Simulation summary

| Compound | System | Theory | Remark | Log10 of the reaction probability per collision from the gas (300 °C, if the layer doesn't block it) |
|---|---|---|---|---|
| N2H4* → NH2NH* + H* on Mo(321) precovered with 1.2 C6H6/nm² | 1.67 nm² cell | harmonic transition-state theory on RPBE//rev-vdW-DF2 | any barrier to entering the layer is left out | -0.1 |
| reaction Ru(C6H6)(tmm)* → Ru(CH2C(CH)CH2)(C6H6)* + H* on Ru(0001) precovered with 10.1 H per nm² | 1.59 nm² cell, tmm: trimethylenemethane | harmonic transition-state theory on optB88-vdW//rev-vdW-DF2 | the same calculation in rev-vdW-DF2 missed its lab check on clean surfaces' barriers; the search may have missed a lower arrangement of the layer; any barrier to entering the layer is left out; may be too fast, as any rise to the separated fragments isn't counted | 0.0 |